Calculated properties

r2SCAN with the gap of HSE06, with independent particles predicts that La2 N3 Nb1 O3 Ti1 [Pm] (gap: HSE06, wavelength: 633, height: 127) has a highest principal refractive index at 633 nm of 3.04.